DFT results

| Compound | Space group | Theory | ΔH_f [eV per atom] |
|---|---|---|---|
| carbon dioxide | Pa-3, no. 205 | r²SCAN+rVV10 | -1.4 |
| N2WZn | R3m, no. 160 | DFT (r2SCAN) | -0.4 |
| GaTiV | P63/mmc, no. 194 | DFT (PBEsol) | -0.3 |
| In4C4PH12ClF12 | R3m, no. 160 | DFT (r2SCAN) | -1.4 |